Calculated properties

- amorphous InGaZnO4, Zn atom (bonded to 4 O; 3.04 Å from the defect) at an O vacancy holding two H (charge +2; as one H on metal and a hydroxyl; the missing O was bonded to 3 In; nearest metals In at 2.0 Å, In at 2.1 Å, In at 2.3 Å, Zn at 3.1 Å and In at 3.2 Å): LAK on r2SCAN geometries (remark: such values missed their lab check; a learned potential made the glass) electric quadrupole interaction constant C_Q(⁶⁷Zn) 28.1 MHz